First-principles data

monoclinic C₁₀H₈Ag₃ClN₂O₄S₂ in C2/c, No. 15 was studied in r2SCAN+rVV10, where its Pugh ratio (K/G) equals 3.95, its speed of sound (longitudinal) equals 3.15 km/s, its speed of sound (transverse waves) equals 1.37 km/s, its average speed of sound equals 1.55 km/s, its Debye temperature (ΘD) equals 203 K and its amorphous limit of the lattice thermal conductivity equals 0.63 W/m-K.

Within r2SCAN, orthorhombic Au₆CuMg₅ in Immm, No. 71 (remark: metallic, and in good metals electrons carry most of the heat) is found to have a Pugh ratio (K/G) of 3.26, a speed of sound (longitudinal) of 3.53 km/s, a speed of sound (transverse waves) of 1.65 km/s, an average speed of sound of 1.86 km/s, a Debye temperature (ΘD) of 215 K and an amorphous limit of the lattice thermal conductivity of 0.58 W/m-K.

Within r2SCAN, cubic Os₂Zr₄N in Fd-3m, No. 227 (remark: metallic, and in good metals electrons carry most of the heat) is found to have a Pugh ratio (K/G) of 2.10, a speed of sound (longitudinal) of 5.61 km/s, a speed of sound (transverse waves) of 3.03 km/s, an average speed of sound of 3.38 km/s, a Debye temperature (ΘD) of 392 K and an amorphous limit of the lattice thermal conductivity of 0.98 W/m-K.

Within r2SCAN+U+rVV10, monoclinic MoVO₅ in Cm, No. 8 is found to have a Pugh ratio (K/G) of 2.20, a speed of sound (longitudinal) of 6.21 km/s, a speed of sound (transverse waves) of 3.30 km/s, an average speed of sound of 3.69 km/s, a Debye temperature (ΘD) of 469 K and an amorphous limit of the lattice thermal conductivity of 1.3 W/m-K.

Within r2SCAN, CaTi2Pd9 in P4/mmm (remark: metallic, and in good metals electrons carry most of the heat) is found to have a Pugh ratio (K/G) of 2.37, a speed of sound (longitudinal) of 4.98 km/s, a speed of sound (transverse waves) of 2.59 km/s, an average speed of sound of 2.90 km/s, a Debye temperature (ΘD) of 346 K and an amorphous limit of the lattice thermal conductivity of 0.91 W/m-K.

tetragonal IrNiSc₂ in P4/mmm, No. 123 was studied in r2SCAN (remark: metallic, and in good metals electrons carry most of the heat), where its Pugh ratio (K/G) equals 2.31, its speed of sound (longitudinal) equals 5.08 km/s, its speed of sound (transverse waves) equals 2.66 km/s, its average speed of sound equals 2.98 km/s, its Debye temperature (ΘD) equals 351 K and its amorphous limit of the lattice thermal conductivity equals 0.91 W/m-K.

Within r2SCAN, Ca8CuSn2 in C2/m (remark: metallic, and in good metals electrons carry most of the heat) is found to have a Pugh ratio (K/G) of 1.64, a speed of sound (longitudinal) of 4.10 km/s, a speed of sound (transverse waves) of 2.38 km/s, an average speed of sound of 2.64 km/s, a Debye temperature (ΘD) of 248 K and an amorphous limit of the lattice thermal conductivity of 0.49 W/m-K.

Within r2SCAN+U, α-V₂CoO₆ is found to have a Pugh ratio (K/G) of 1.53, a speed of sound (longitudinal) of 5.13 km/s, a speed of sound (transverse waves) of 3.03 km/s, an average speed of sound of 3.35 km/s, a Debye temperature (ΘD) of 447 K and an amorphous limit of the lattice thermal conductivity of 1.2 W/m-K.

orthorhombic InCu₃Sr₄ in Pmm2, No. 25 was studied in r2SCAN (remark: metallic, and in good metals electrons carry most of the heat), where its Pugh ratio (K/G) equals 2.19, its speed of sound (longitudinal) equals 3.17 km/s, its speed of sound (transverse waves) equals 1.69 km/s, its average speed of sound equals 1.88 km/s, its Debye temperature (ΘD) equals 180 K and its amorphous limit of the lattice thermal conductivity equals 0.37 W/m-K.

Within r2SCAN+rVV10, monoclinic V₂O₅ in C2/m, No. 12 is found to have a Pugh ratio (K/G) of 1.96, a speed of sound (longitudinal) of 6.12 km/s, a speed of sound (transverse waves) of 3.37 km/s, an average speed of sound of 3.75 km/s, a Debye temperature (ΘD) of 484 K and an amorphous limit of the lattice thermal conductivity of 1.3 W/m-K.

Within r2SCAN, orthorhombic YSi₃N₅ in P2₁2₁2₁, No. 19 is found to have a Pugh ratio (K/G) of 1.64, a speed of sound (longitudinal) of 8.81 km/s, a speed of sound (transverse waves) of 5.11 km/s, an average speed of sound of 5.67 km/s, a Debye temperature (ΘD) of 752 K and an amorphous limit of the lattice thermal conductivity of 2.1 W/m-K.

rhombohedral CrCdF₆ in R-3, No. 148 was studied in r2SCAN+U, where its Pugh ratio (K/G) equals 1.34, its speed of sound (longitudinal) equals 3.30 km/s, its speed of sound (transverse waves) equals 2.02 km/s, its average speed of sound equals 2.23 km/s, its Debye temperature (ΘD) equals 280 K and its amorphous limit of the lattice thermal conductivity equals 0.73 W/m-K.